CsOH (space group R3m)
functional: at 0 K, r2SCAN
largest linear electro-optic coefficient at constant strain: 12.04 pm/V
largest product of refractive index cubed and clamped Pockels coefficient: 48.9 pm/V
clamped (n³r/ε)_max with ε along the field: 2.71 pm/V

K2BeSnS4 (space group I-42m, tetragonal)
functional: at 0 K, r2SCAN+rVV10
largest linear electro-optic coefficient at constant strain: 3.44 pm/V
largest product of refractive index cubed and clamped Pockels coefficient: 30.7 pm/V
clamped (n³r/ε)_max with ε along the field: 4.01 pm/V

Ba2NbO2F5 (space group Cc, monoclinic)
functional: at 0 K, r2SCAN
largest linear electro-optic coefficient at constant strain: 11.21 pm/V
n³r^S in the optimum orientation: 57.3 pm/V
maximum clamped n³r/ε (ε along the applied field): 3.26 pm/V

BaBrCl (space group F-43m, cubic)
functional: at 0 K, r2SCAN+rVV10
largest linear electro-optic coefficient at constant strain: 0.61 pm/V
largest product of refractive index cubed and clamped Pockels coefficient: 3.1 pm/V
clamped (n³r/ε)_max with ε along the field: 0.43 pm/V